Computed values

InMgLiO₃ (Imm2, No. 44), (010) slab, sites: 1 | the study of adsorption in the RPA (on RPBE's orbitals and r²SCAN+rVV10's structures) | ΔE_ads of H₂O at the RPA level: -0.61 eV
B2 NiGa (Pm-3m), (110) surface, sites: 1 | RPA, on RPBE's structures | ΔE_ads of H₂O at the RPA level: -0.09 eV | ΔE_ads of NH₃ at the RPA level: -0.08 eV | RPA adsorption energy difference (H₂O minus NH₃): -0.01 eV